Calculated properties

RPBE//rev-vdW-DF2 gives the reaction Ru(CH3)Cp(CO)2* → Ru(CH2)Cp(CO)2* + H* on Ru(0001) precovered with 6.3 CH3 per nm² (1.59 nm² cell) (remark: the barrier may be too high, as the path starts above the reactants' lowest state; the layer rearranges into a higher form than its reference, and a lower one may exist; the search may have missed a lower arrangement of the layer; any barrier to entering the layer is left out) an energy of the activated complex relative to the reactant in the gas phase of 2.29 eV.

r2SCAN+rVV10//rev-vdW-DF2 predicts that the reaction IrCp(CO)2* → IrCp(CO)* + CO* on Ir(111) precovered with 5.6 NH per nm² (1.61 nm² cell) (remark: the same calculation in rev-vdW-DF2 missed its lab check on clean surfaces' barriers; the layer has a lower arrangement that the search missed; counts from the reactant's rearranged layer; the top may be too high, as its layer is in a higher form than the reactant's; the search may have missed a lower arrangement of the layer) has an energy of the activated complex relative to the reactant in the gas phase of -2.31 eV.